Q: What does GGA-PBEsol give for tetragonal NbRu5Al4 (P4/mmm, No. 123)?
A: The elastic constant C33 is 367.4 GPa, the elastic constant C44 is 114.5 GPa, the Hill-averaged Poisson ratio is 0.284, the longitudinal acoustic velocity (polycrystalline average) is 6.613 km s⁻¹, the transverse wave speed cT in a polycrystalline solid is 3.633 km s⁻¹ and the Debye temperature from elastic constants is 503.7 K.

Task: estimate the r²SCAN result for tetragonal BaSiN2 (I-42d, No. 122) (+2.4% biaxial strain in the (110) plane, other dimensions held).
Answer: total energy per atom referenced to zero strain 15.14 meV per atom and average in-plane stress (tensile positive) 6.657 GPa

Q: What does GGA-PBEsol give for orthorhombic NaNbS3 (Amm2, No. 38)?
A: The ρ_calc is 3.196 g/cc, the mean nearest-neighbour (NN) spacing is 2.415 Å, the a is 4.563 Å, the b is 6.923 Å, the c is 6.976 Å and the mean bond length between the Na site and its 11 nearest neighbours is 3.344 Å.

Task: estimate the GGA-PBEsol result for cubic Ba2GaNbO6 (Fm-3m, No. 225).
Answer: Voigt–Reuss–Hill shear modulus 89.84 GPa, Hill-averaged Young's modulus 228.5 GPa, elastic constant C11 255.7 GPa, elastic constant C12 122.1 GPa and elastic constant C44 109.5 GPa

Task: estimate the HSE result for hexagonal Ti2CuAg3 (P-6m2, No. 187).
Answer: DOS within ~0.2 eV of EF 0.579 states/eV per atom

Q: What does r²SCAN give for ZrTiMn4 (F-43m) (remark: doubtful)?
A: The DOS within ~0.2 eV of EF is 0.822 states/eV per atom, the spin polarisation in the vicinity of the Fermi level is 69.07 % and the maximum atom-resolved spin moment is 1.816 μ_B.

Task: estimate the r²SCAN result for hexagonal magnesium carbodiimide (P63/mmc, No. 194) (+6.75% shear strain between [1-100] and [0001]).
Answer: total energy per atom referenced to zero strain 1.091 meV per atom and τ 0.655 GPa

Task: estimate the r²SCAN result for In2SeBr3Cl (Fmm2).
Answer: cell volume per atom 33.9 Å³/atom

Task: estimate the r²SCAN result for tetragonal AlCdPt2In2 (P-4m2, No. 115) (on the lattice of MgCdPt2In2).
Answer: softest optical mode frequency at q = 0 (negative if unstable) 67.69 cm⁻¹

Task: estimate the HSE result for orthorhombic CaLaPtCu (Amm2, No. 38).
Answer: formation energy per atom -0.69 eV per atom

Q: What does HSE give for SrMgCd5 (I-4m2)?
A: The computed energy band gap is 0.00 eV.

Task: estimate the r²SCAN result for orthorhombic copper diselenide (Pnnm, No. 58).
Answer: resistivity ρ at 300 K 26.5 μΩ·cm

Task: estimate the GGA-PBEsol result for orthorhombic Li5Ag3 (Cmmm, No. 65).
Answer: DOS within ~0.2 eV of EF 0.348 states/eV per atom

Task: estimate the vdW-DF3-opt2 result for monoclinic SiGeC3 (Cm, No. 8).
Answer: hole eff. mass (directional harmonic avg.) 0.337 m0

Task: estimate the GGA-PBEsol result for Zn4SSe3 (P3m1) (-1.5% biaxial strain in the (0001) plane, other dimensions held).
Answer: ε(0) 9.4

Q: What does PBEsol+DMFT give for cubic elemental manganese (Pm-3n, No. 223)?
A: The highest long-lived on-site d-electron moment in the paramagnetic (PM) phase is 0.649 μ_B, the largest instantaneous d-shell magnetic moment is 2.109 μ_B and the mass enhancement factor is 1.768.